Calculated properties

| compound | system | functional | remark | ω_soft (E ∥ a) [cm^-1] | soft-mode frequency ωs in the b direction [cm^-1] | soft-mode frequency along the c axis [cm^-1] | soft-mode fraction of the ionic dielectric constant along a | ratio of the soft-mode dielectric strength to the ionic permittivity along b | fractional soft-mode contribution to ε_ion along c |
|---|---|---|---|---|---|---|---|---|---|
| perovskite BaZrO3:Sc,Ta (1 Sc_Zr + 1 Ta_Zr per 8 f.u.) | lowest arrangement found, stress-free, space group P2/m, pseudocubic axes a ≤ b ≤ c | LDA | the same calculation in r2SCAN+rVV10 missed its lab check; its symmetry isn't settled | 110 | 113 | 118 | 0.47 | 0.47 | 0.37 |
| In-doped rutile TiO2 with 1 In replacing Ti and 1 interstitial H per 16 formula units | lowest arrangement found, stress-free, space group P1, the ideal rutile cell's axes a ≤ b | PBEsol | the same calculation in r2SCAN+rVV10 missed its lab check; the rutile cell can't hold a distortion that may lower it; the cell is polar, so this may be a frozen ferroelectric's response; undoped rutile TiO2 comes out much too soft | 100 | 53 | 62 | 0.11 | 0.22 | 0.33 |
| perovskite SrZrO3:La,Li (1 La_Sr + 1 Li_Sr per 8 f.u.) | lowest arrangement found, stress-free, space group Pm, pseudocubic axes a ≤ b ≤ c | PBEsol | the same calculation in r2SCAN+rVV10 missed its lab check; the cell is polar, so this may be a frozen ferroelectric's response | 85 | 118 | 196 | 0.25 | 0.11 | 0.11 |
| Ba-doped rock-salt SrO (8 Ba replacing Sr in 16 formula units) | one quasi-random cell, stress-free, space group P1, pseudocubic axes a ≤ b ≤ c | LDA | the same calculation in r2SCAN+rVV10 missed its lab check; the cell is polar, so this may be a frozen ferroelectric's response | 63 | 56 | 56 | 0.26 | 0.15 | 0.63 |
| Sr-doped rock-salt CaO (2 Sr replacing Ca in 16 formula units) | one quasi-random cell, stress-free, space group Fmmm, pseudocubic axes a ≤ b ≤ c | r2SCAN+rVV10 | this method missed its lab check | 253 | 253 | 252 | 0.34 | 0.34 | 0.67 |
| anatase TiO2 co-doped with 1 Zn on Ti and 2 F on O sites per 16 formula units | lowest arrangement found, stress-free, space group P-4m2, the ideal anatase cell's axes a ≤ b | LDA | the same calculation in r2SCAN+rVV10 missed its lab check | 155 | 155 | 344 | 0.10 | 0.10 | 0.63 |
| perovskite BaTiO3 with 4 Ba replaced by Sr and 4 Ti by Zr in a supercell of 8 formula units | one quasi-random cell, stress-free, space group P1, pseudocubic axes a ≤ b ≤ c | r2SCAN+rVV10 | this method missed its lab check; the cell is polar, so this may be a frozen ferroelectric's response | 66 | 114 | 66 | 0.10 | 0.25 | 0.13 |
| BaTiO3/BaZrO3 superlattice (perovskite structure, (001) orientation) | 2 and 2 cation planes in turn, stress-free, space group Pnc2, pseudocubic axes a ≤ b | PBEsol | the same calculation in r2SCAN+rVV10 missed its lab check; the cell is polar, so this may be a frozen ferroelectric's response | 124 | 124 | 136 | 0.15 | 0.15 | 0.31 |
| a (001) superlattice of perovskite SrZrO3 and BaZrO3 | 1 and 1 cation planes in turn, stress-free, space group P21/m, pseudocubic axes a ≤ b | LDA | the same calculation in r2SCAN+rVV10 missed its lab check | 133 | 112 | 112 | 0.26 | 0.16 | 0.16 |
| rutile TiO2 with 4 V for Ti and 1 Ti vacancy in 16 formula units | lowest arrangement found, stress-free, space group C2, the ideal rutile cell's axes a ≤ b | PBEsol | the same calculation in r2SCAN+rVV10 missed its lab check; functionals disagree on how polar it is; the cell is polar, so this may be a frozen ferroelectric's response; undoped rutile TiO2 comes out much too soft | 40 | 40 | 88 | 0.51 | 0.51 | 0.26 |
| rutile TiO2 with 1 Pb for Ti and 2 interstitial H in 16 formula units | lowest arrangement found, stress-free, space group P1, the ideal rutile cell's axes a ≤ b | r2SCAN+rVV10 | this method missed its lab check; the rutile cell can't hold a distortion that may lower it; undoped rutile TiO2 comes out much too soft | 63 | 171 | 74 | 0.21 | 0.12 | 0.27 |
| perovskite CaTiO3:In,Nb (1 In_Ti + 1 Nb_Ti per 8 f.u.) | lowest arrangement found, stress-free, space group P1, pseudocubic axes a ≤ b ≤ c | r2SCAN+rVV10 | this method missed its lab check; the cell is polar, so this may be a frozen ferroelectric's response | 69 | 73 | 69 | 0.36 | 0.45 | 0.11 |
| a (001) superlattice of anatase TiO2 and SiO2 | 2 and 1 cation planes in turn, stress-free, space group C2/c, the ideal anatase cell's axes a ≤ b | PBEsol | the same calculation in r2SCAN+rVV10 missed its lab check | 380 | 380 | 460 | 0.15 | 0.15 | 0.80 |
| perovskite BaTiO3 with 1 Ba replaced by Y and 1 Ti by Al in a supercell of 8 formula units | one quasi-random cell, stress-free, space group Cm, pseudocubic axes a ≤ b ≤ c | LDA | the same calculation in r2SCAN+rVV10 missed its lab check; the cell is polar, so this may be a frozen ferroelectric's response | 57 | 57 | 75 | 0.36 | 0.36 | 0.16 |
| (Al, Nb) co-doped Ruddlesden-Popper Sr5Ti4O13 (1 Al and 1 Nb on Ti sites per 2 formula units) | lowest arrangement found, stress-free, space group C2, the ideal Ruddlesden-Popper cell's axes a ≤ b | r2SCAN+rVV10 | this method missed its lab check | 97 | 96 | 171 | 0.26 | 0.25 | 0.20 |
| perovskite BaZrO3 with 1 Mg for Ba in 8 formula units | stress-free, space group Amm2, pseudocubic axes a ≤ b ≤ c | r2SCAN+rVV10 | this method missed its lab check; the cell is polar, so this may be a frozen ferroelectric's response | 220 | 226 | 226 | 0.54 | 0.17 | 0.17 |